Computed values

At the r²SCAN + transition-state theory with a kT/h prefactor level, near-interface trivalent silicon (two N back bonds, one O back bond), Si4O5N2 on Si(001) (1.9 Å into the amorphous Si4O5N2 from interface 1, total charge 0, reaction: Si-H → bare Si + H on a nearby anion) (remark: one path at one site in one model; not checked against measurements) shows a decadic logarithm of the forward rate constant in 1/s, corrected for zero-point energy, at 125 °C of -28.9, a decadic logarithm of the forward rate constant in 1/s, corrected for zero-point energy, at 400 °C of -11.6, a log10 k_r (s⁻¹, ZPE-corrected, T = 125 °C) of 8.1 and a log10 k_r (s⁻¹, ZPE-corrected, T = 400 °C) of 10.3.
According to HISS + transition-state theory with a kT/h prefactor, near-interfacial oxygen vacancy in the HfSiO4/Si(001) system (0.4 Å into the amorphous HfSiO4 from interface 1, the upper (001) face of Si against HfSiO4, total charge +1, reaction: H in the O vacancy → the vacancy + H on a nearby anion) (remark: one path at one site in one model; not checked against measurements) has a decadic logarithm of the forward rate constant in 1/s, corrected for zero-point energy, at 125 °C of -12.7 and a decadic logarithm of the forward rate constant in 1/s, corrected for zero-point energy, at 400 °C of -2.0.
According to r²SCAN + transition-state theory with a kT/h prefactor, an O vacancy near the interface between monoclinic HfO2(001) and amorphous SiO2, HfO2 on top (0.6 Å into the amorphous SiO2 from interface 1, total charge +1, reaction: H in the O vacancy → the vacancy + H on a nearby anion) (remark: one path at one site in one model; not checked against measurements) has a decadic logarithm of the forward rate constant in 1/s, corrected for zero-point energy, at 125 °C of -14.5, a decadic logarithm of the forward rate constant in 1/s, corrected for zero-point energy, at 400 °C of -3.1, a log10 k_r (s⁻¹, ZPE-corrected, T = 125 °C) of 3.9 and a log10 k_r (s⁻¹, ZPE-corrected, T = 400 °C) of 7.8.
According to HSE06 + transition-state theory with a kT/h prefactor, a Si dangling bond with two C back-bonds and one N back-bond near the nitridated SiO₂/4H-SiC(112̄0) interface (0.6 Å into the 4H-SiC from interface 2, total charge 0, reaction: Si-H → bare Si + H on a nearby anion) (remark: one path at one site in one model; this method missed its lab check) has a decadic logarithm of the forward rate constant in 1/s, corrected for zero-point energy, at 125 °C of -27.5, a decadic logarithm of the forward rate constant in 1/s, corrected for zero-point energy, at 400 °C of -10.7, a log10 k_r (s⁻¹, ZPE-corrected, T = 125 °C) of -4.0 and a log10 k_r (s⁻¹, ZPE-corrected, T = 400 °C) of 3.1.
At the r²SCAN + transition-state theory with a kT/h prefactor level, missing O atom near the interface of amorphous Al2O3 with amorphous In3GaZn2O8 (0.4 Å into the amorphous In3GaZn2O8 from interface 1, total charge +1, reaction: H in the O vacancy → the vacancy + H on a nearby anion) (remark: one path at one site in one model; not checked against measurements) shows a decadic logarithm of the forward rate constant in 1/s, corrected for zero-point energy, at 125 °C of -8.3, a decadic logarithm of the forward rate constant in 1/s, corrected for zero-point energy, at 400 °C of 0.6, a log10 k_r (s⁻¹, ZPE-corrected, T = 125 °C) of -3.9 and a log10 k_r (s⁻¹, ZPE-corrected, T = 400 °C) of 3.2.
According to r²SCAN + transition-state theory with a kT/h prefactor, an O vacancy near the interface of amorphous Al2O3 on β-Ga2O3(-201) (1.1 Å into the β-Ga2O3 from interface 1, total charge +2, reaction: H in the O vacancy + H on a nearby anion → the vacancy + H2) (remark: one path at one site in one model; the reactants have a lower arrangement; not checked against measurements) has a decadic logarithm of the forward rate constant in 1/s, corrected for zero-point energy, at 125 °C of 9.3 and a decadic logarithm of the forward rate constant in 1/s, corrected for zero-point energy, at 400 °C of 11.0.
According to HISS + transition-state theory with a kT/h prefactor, ordinary Zn–O bond in the vicinity of the interface of amorphous HfO2 on amorphous In3GaZn2O8 (0.4 Å into the amorphous HfO2 from interface 2, total charge 0, reaction: Zn-O + H2 → Zn-H + H-O) (remark: one path at one site in one model; the bonds that change differ from those named; not checked against measurements) has a decadic logarithm of the forward rate constant in 1/s, corrected for zero-point energy, at 125 °C of 0.2, a decadic logarithm of the forward rate constant in 1/s, corrected for zero-point energy, at 400 °C of 5.6, a log10 k_r (s⁻¹, ZPE-corrected, T = 125 °C) of 2.0 and a log10 k_r (s⁻¹, ZPE-corrected, T = 400 °C) of 6.7.
According to HSE06 + transition-state theory with a kT/h prefactor, missing O atom near the interface of amorphous Al2O3 with amorphous InGa3Zn2O8 (1.2 Å into the amorphous Al2O3 from interface 1, total charge 0, reaction: the O vacancy + H2 → 2 H on its cations) (remark: one path at one site in one model; not checked against measurements) has a decadic logarithm of the forward rate constant in 1/s, corrected for zero-point energy, at 125 °C of 6.6 and a decadic logarithm of the forward rate constant in 1/s, corrected for zero-point energy, at 400 °C of 9.4.
At the HSE06 + transition-state theory with a kT/h prefactor level, oxygen vacancy near the a-SiO2/a-InGaZnO4 interface (model 2) (0.5 Å into the amorphous SiO2 from interface 2, total charge +2, reaction: H in the O vacancy + H on a nearby anion → the vacancy + H2) (remark: one path at one site in one model; the reactants have a lower arrangement; not checked against measurements) shows a decadic logarithm of the forward rate constant in 1/s, corrected for zero-point energy, at 125 °C of 10.9 and a decadic logarithm of the forward rate constant in 1/s, corrected for zero-point energy, at 400 °C of 11.9.
According to LC-ωPBE + transition-state theory with a kT/h prefactor, a Si dangling bond (backed by three Si, a centre of the Pb family) near the interface of SiO2 on Si0.75Ge0.25(110) strained to Si (0.9 Å into the Si0.75Ge0.25 from interface 1, total charge 0, reaction: Si• + H2 → Si-H + H) (remark: one path at one site in one model; the released atom ends up bonded, not free; the reactants have a lower arrangement; the same calculation in HSE06 missed its lab check) has a decadic logarithm of the forward rate constant in 1/s, corrected for zero-point energy, at 125 °C of -0.8 and a decadic logarithm of the forward rate constant in 1/s, corrected for zero-point energy, at 400 °C of 5.0.
According to HISS + transition-state theory with a kT/h prefactor, regular homopolar Si-Si bond near the SiO2/Si(001) interface (0.2 Å into the amorphous SiO2 from interface 2, total charge 0, reaction: Si-Si + HCl → Si-Cl + H-Si) (remark: one path at one site in one model; an end point may not be fully relaxed; more than one step, with one saddle converged; not checked against measurements) has a decadic logarithm of the forward rate constant in 1/s, corrected for zero-point energy, at 125 °C of -22.8 and a decadic logarithm of the forward rate constant in 1/s, corrected for zero-point energy, at 400 °C of -8.0.
At the HSE06 + transition-state theory with a kT/h prefactor level, a near-interface As-Ga3 dangling bond for HfO2 on GaAs(110) (1.2 Å into the GaAs from interface 2, the lower (110) face of GaAs against HfO2, total charge +1, reaction: among the atoms of As-H + H on an anion, a step that breaks As-H and O-H and forms As-H and As-H) (remark: one path at one site in one model; a more direct path may be much lower; not checked against measurements) shows a decadic logarithm of the forward rate constant in 1/s, corrected for zero-point energy, at 125 °C of -5.5 and a decadic logarithm of the forward rate constant in 1/s, corrected for zero-point energy, at 400 °C of 2.2.
According to RPBE + transition-state theory with a kT/h prefactor, a regular Si-O bond near the interface of orthorhombic Hf0.5Zr0.5O2(100) on amorphous SiO2 (0.6 Å into the amorphous SiO2 from interface 1, total charge 0, reaction: among the atoms of Si-O + HF, a step that breaks Hf-O, Hf-O, Si-O, Si-F and O-H and forms Hf-O, Hf-O, Si-F, Si-O and O-H) (remark: one path at one site in one model; a more direct path may be much lower; may include a change elsewhere in the stack; more than one step, with one saddle converged; not checked against measurements) has a decadic logarithm of the forward rate constant in 1/s, corrected for zero-point energy, at 125 °C of -10.5, a decadic logarithm of the forward rate constant in 1/s, corrected for zero-point energy, at 400 °C of -0.7, a log10 k_r (s⁻¹, ZPE-corrected, T = 125 °C) of 10.7 and a log10 k_r (s⁻¹, ZPE-corrected, T = 400 °C) of 11.8.
At the HISS + transition-state theory with a kT/h prefactor level, near-interfacial oxygen vacancy in the HfO2/Ge(001) system (0.4 Å into the amorphous HfO2 from interface 1, the upper (001) face of Ge against HfO2, total charge +1, reaction: H in the O vacancy → the vacancy + H on a nearby anion) (remark: one path at one site in one model; may include a change elsewhere in the stack; not checked against measurements) shows a decadic logarithm of the forward rate constant in 1/s, corrected for zero-point energy, at 125 °C of 2.6, a decadic logarithm of the forward rate constant in 1/s, corrected for zero-point energy, at 400 °C of 7.1, a log10 k_r (s⁻¹, ZPE-corrected, T = 125 °C) of -15.0 and a log10 k_r (s⁻¹, ZPE-corrected, T = 400 °C) of -3.3.
According to HISS + transition-state theory with a kT/h prefactor, three-coordinated Si bonded to one Ge, one O and one Si near the interface of HfO2/SiO2 on Si0.75Ge0.25(001) biaxially strained to Si (0.6 Å into the Si0.75Ge0.25 from interface 1, the upper (001) face of Si0.75Ge0.25 against SiO2, total charge 0, reaction: Si-F + H2O → Si-OH + HF) (remark: one path at one site in one model; the molecule starts bonded to another atom; more than one step, with one saddle converged; not checked against measurements) has a decadic logarithm of the forward rate constant in 1/s, corrected for zero-point energy, at 125 °C of -30.7 and a decadic logarithm of the forward rate constant in 1/s, corrected for zero-point energy, at 400 °C of -12.6.
According to HSE06 + transition-state theory with a kT/h prefactor, an As dangling bond (backed by one As, one Ga and one In) near the interface of Al2O3 on As-terminated In0.5Ga0.5As(001) (1.3 Å into the In0.5Ga0.5As from interface 1, the upper As-terminated (001) face of In0.5Ga0.5As against Al2O3, total charge 0, reaction: As-H → bare As + H in a nearby bond) (remark: one path at one site in one model; the bonds that change differ from those named; a higher saddle may be missing; not checked against measurements) has a decadic logarithm of the forward rate constant in 1/s, corrected for zero-point energy, at 125 °C of -2.2, a decadic logarithm of the forward rate constant in 1/s, corrected for zero-point energy, at 400 °C of 4.2, a log10 k_r (s⁻¹, ZPE-corrected, T = 125 °C) of 3.5 and a log10 k_r (s⁻¹, ZPE-corrected, T = 400 °C) of 7.6.
According to HISS + transition-state theory with a kT/h prefactor, a Ga dangling bond (backed by three N) near the interface of SiO2 on the polar faces of GaN (0.7 Å into the GaN from interface 1, the Ga face, (0001), of GaN against SiO2, total charge 0, reaction: Ga-H + H2O → Ga-OH + H2) (remark: one path at one site in one model; the molecule starts bonded to another atom; an end point may not be fully relaxed; more than one step, with one saddle converged; not checked against measurements) has a decadic logarithm of the forward rate constant in 1/s, corrected for zero-point energy, at 125 °C of -23.9 and a decadic logarithm of the forward rate constant in 1/s, corrected for zero-point energy, at 400 °C of -8.7.
At the RPBE + transition-state theory with a kT/h prefactor level, a Si dangling bond back-bonded to three N atoms near the interface of Si3N4 on the polar faces of GaN (5.1 Å into the amorphous Si3N4 from interface 2, the N face, (000-1), of GaN against Si3N4, total charge 0, reaction: Si-H + HF → Si-F + H2) (remark: one path at one site in one model; not checked against measurements) shows a decadic logarithm of the forward rate constant in 1/s, corrected for zero-point energy, at 125 °C of -5.5, a decadic logarithm of the forward rate constant in 1/s, corrected for zero-point energy, at 400 °C of 2.3, a log10 k_r (s⁻¹, ZPE-corrected, T = 125 °C) of 6.9 and a log10 k_r (s⁻¹, ZPE-corrected, T = 400 °C) of 9.6.
At the r²SCAN + transition-state theory with a kT/h prefactor level, a (Al2Ga)≡N• dangling bond near the Si3N4/polar Al0.25Ga0.75N interfaces (0.8 Å into the Al0.25Ga0.75N from interface 2, the N face, (000-1), of Al0.25Ga0.75N against Si3N4, total charge 0, reaction: N-H + H′2 → N-H′ + HH′) (remark: one path at one site in one model; an end point may not be fully relaxed; more than one step, with one saddle converged; not checked against measurements) shows a decadic logarithm of the forward rate constant in 1/s, corrected for zero-point energy, at 125 °C of 3.9 and a decadic logarithm of the forward rate constant in 1/s, corrected for zero-point energy, at 400 °C of 7.8.
According to r²SCAN + transition-state theory with a kT/h prefactor, regular O site near the interface between amorphous InGaZn4O7 and amorphous HfO2 on top of it (3.7 Å into the amorphous HfO2 from interface 1, total charge +1, reaction: O-H → H on another O, sought towards the channel's middle) (remark: one path at one site in one model; not checked against measurements) has a decadic logarithm of the forward rate constant in 1/s, corrected for zero-point energy, at 125 °C of 6.3 and a decadic logarithm of the forward rate constant in 1/s, corrected for zero-point energy, at 400 °C of 9.2.
At the RPBE + transition-state theory with a kT/h prefactor level, regular homopolar Ge-Ge bond near the GeO2/Ge(001) interface (1.1 Å into the Ge from interface 1, total charge 0, reaction: Ge-Ge + H2 → Ge-H + H-Ge) (remark: one path at one site in one model; the reactants have a lower arrangement; not checked against measurements) shows a decadic logarithm of the forward rate constant in 1/s, corrected for zero-point energy, at 125 °C of -12.0 and a decadic logarithm of the forward rate constant in 1/s, corrected for zero-point energy, at 400 °C of -1.6.
At the HISS + transition-state theory with a kT/h prefactor level, a regular Hf-O bond near the interface of amorphous HfO2 on amorphous InGa3Zn2O8 (3.0 Å into the amorphous HfO2 from interface 1, total charge 0, reaction: Hf-O + H2 → Hf-H + H-O) (remark: one path at one site in one model; the reactants have a lower arrangement; not checked against measurements) shows a decadic logarithm of the forward rate constant in 1/s, corrected for zero-point energy, at 125 °C of 8.4 and a decadic logarithm of the forward rate constant in 1/s, corrected for zero-point energy, at 400 °C of 10.5.
According to RPBE + transition-state theory with a kT/h prefactor, ordinary Hf–O bond in the vicinity of the interface of amorphous HfO2 on amorphous In2O3 (2.0 Å into the amorphous HfO2 from interface 1, total charge 0, reaction: Hf-O + H2O → Hf-OH + H-O) (remark: one path at one site in one model; the bonds that change differ from those named; may include a change elsewhere in the stack; not checked against measurements) has a decadic logarithm of the forward rate constant in 1/s, corrected for zero-point energy, at 125 °C of -0.8, a decadic logarithm of the forward rate constant in 1/s, corrected for zero-point energy, at 400 °C of 5.0, a log10 k_r (s⁻¹, ZPE-corrected, T = 125 °C) of -4.1 and a log10 k_r (s⁻¹, ZPE-corrected, T = 400 °C) of 3.1.
At the RPBE + transition-state theory with a kT/h prefactor level, an O vacancy near the interface of HfO2/SiO2 on Si0.5Ge0.5(001) strained to Si (0.3 Å into the Si0.5Ge0.5 from interface 1, the upper (001) face of Si0.5Ge0.5 against SiO2, total charge 0, reaction: Si-Si + H2 → Si-H + H-Si) (remark: one path at one site in one model; not checked against measurements) shows a decadic logarithm of the forward rate constant in 1/s, corrected for zero-point energy, at 125 °C of -17.3, a decadic logarithm of the forward rate constant in 1/s, corrected for zero-point energy, at 400 °C of -4.7, a log10 k_r (s⁻¹, ZPE-corrected, T = 125 °C) of -3.5 and a log10 k_r (s⁻¹, ZPE-corrected, T = 400 °C) of 3.5.